DFT results

Ru(0001) with no preadsorbed species, band of the scissor of CH2 bonded to C and two Ru (2 modes per cell) at the reacting site after the step Et* → CH2=CH2* + H* (earlier: Et is adsorbed alone), 1.0 nm² supercell / r2SCAN+rVV10 (remark: such values missed their lab check in r2SCAN+rVV10; the product may have lower forms) / harmonic wavenumber (intensity-weighted mean) 1432 cm-1 / harmonic wavenumber with D in place of H 1175 cm-1
ordered Hf0.5Zr0.5O2 (Pc, No. 7), Sc on the Hf site neighboring an O monovacancy, O site, 2 Hf + 1 Zr neighbours at a mean 2.11 Å, net moment 1 μB at charge -2 and 0 μB at charge -3, metastable form at charge -2 / DD-r2SCAN (remark: the pair isn't bound at some charges) / mass-weighted displacement ΔQ between the charge states (-2/-3) 4.98 amu^½ Å / largest displacement of an atom between the charge states (-2/-3) 0.50 Å
bare TiN (100) substrate, surface N atom (bonded to 5 Ti, and to Si of the adsorbate; level with the adsorbate-free surface's top heavy atom) beside the adsorbed product of the step SiH3* → SiH2* + H* (earlier: SiH3(NiPr2) dissociates at its bond to NiPr2), surface coverage 0.86 nm⁻² / r2SCAN ΔSCF on r2SCAN+rVV10 geometries (remark: its lab check passed, but had no case like this; the product may have lower forms) / core-level N 1s binding energy (from the Fermi level, calibrated to one measured line) 397.51 eV / core-level N 1s binding-energy shift (relative to the substrate's own line) 0.30 eV / initial-state part of the N 1s shift (relative to the substrate's own line) 0.15 eV / final-state (screening) part of the N 1s shift (relative to the substrate's own line) 0.15 eV
slab of Pca2_1 Hf0.5Zr0.5O2(111) in contact on both sides with the (111) surface of short-circuited platinum electrodes, 6 cation planes thick, ordered alloy, fcc Pt strained to fit the film, abrupt single-domain model, polarization counted from cubic fluorite, with Y in place of all the outermost cations and 1/2 O removed for each outermost cation at its top interface, polarized toward the top interface / RPBE on r2SCAN+rVV10 geometries (remark: not checked against measurements; an electrode reconstructed) / out-of-plane electric field in the film (negative if it opposes the polarization) 2.3 MV/cm
interstitial O near the interface of amorphous HfO2 on amorphous In2O3, 6.8 Å into the amorphous In2O3 from interface 1, bonded to 1 In + 2 O at charge +2, bonded to 4 In at charge -2 / HSE06 (remark: one site in one model; its depth differs with its charge) / net spin moment (charge state +2) 0.00 μB / length of the O atom's shortest bond, to O (charge state +2) 1.394 Å / intrinsic atomic orbital (IAO) charge of the O atom (charge state +2) 0.01 e
the aqueous conversion of [Hf(C9H6NO)(OH)5]²⁻ (pentagonal bipyramidal, singlet, ligand bound by 1 phenolic O and 1 ring N) to [Hf(C9H6NO)(OH)5]²⁻ (octahedral, singlet, ligand bound by 1 phenolic O), ligand, in any protonation state: 8-hydroxyquinolinate / LC-ωPBE-D3(BJ)/SMD//B3LYP-D4 with no outer waters (remark: not checked against measurements) / standard Gibbs energy change at 25 °C -4.7 kJ/mol
the reaction CH3CH2OH* → CH3CH2O* + H* on Mo(110) precovered with 3.6 PF3 per nm², 1.12 nm² cell / r2SCAN+rVV10//rev-vdW-DF2 (remark: the same calculation in rev-vdW-DF2 missed its lab check on clean surfaces' barriers) / activation barrier from the adsorbed reactant 0.26 eV / reverse activation barrier from the separately adsorbed products 1.86 eV / energy of the transition state less that on the clean surface, both relative to the gas -0.21 eV
an extra C atom in amorphous W36Si14N50, in one cell, at the most stable site, with nearby atoms Si 1.88, W 2.07, W 2.16, W 2.16, W 2.26 Å away / r2SCAN (remark: a most stable site has a host atom moved to another place, and a lower one may have been missed; a learned potential made the glass) / vibrational frequency of C in the fixed host (lowest of three modes) 544 cm⁻¹ / vibrational frequency of C in the fixed host (middle of three modes) 580 cm⁻¹ / vibrational frequency of C in the fixed host (highest of three modes) 786 cm⁻¹